First-principles data

[EAM (force field)] Au1 Cu1 Pt2 in P4/mmm, #123: shear modulus (Hill average) = 45.23 GPa, Young's modulus (Hill average) = 126.5 GPa, elastic constant C11 = 289.1 GPa, elastic constant C12 = 167.8 GPa, elastic constant C13 = 192.9 GPa, elastic constant C33 = 208.8 GPa
[vdW-DF2] ScAl3N4 in Pm, +3% biaxial strain in the (100) plane: energy relative to the unstrained cell = 21.01 meV/atom, mean in-plane stress, positive in tension = 9.044 GPa